Simulation summary

| crystal | symmetry | case | method | volume [Å3/atom] |
|---|---|---|---|---|
| KICl | I4/mmm | - | DFT (r2SCAN) | 38 |
| NiBe$_2$B | Pnma | - | DFT (PBE) | 8 |
| Be2SiC2 | P63mc | - | DFT (PBE) | 8 |
| Ta$_9$B$_3$As$_5$Te$_2$ | P3m1 | - | r²SCAN+rVV10 | 17 |
| Li$_2$Mn$_2$(SO$_4$)$_3$ | Cm | - | r²SCAN+U | 12 |
| PbCdSe$_2$ | P6$_3$mc | spin-restricted | r²SCAN+rVV10 | 29 |
| CsLiZrF$_6$ | P312 | - | DFT (r2SCAN) | 19 |
| Ca$_2$ZrBe$_4$Si$_2$ | P$\bar{3}$m1 | spin-restricted | DFT (r2SCAN) | 17 |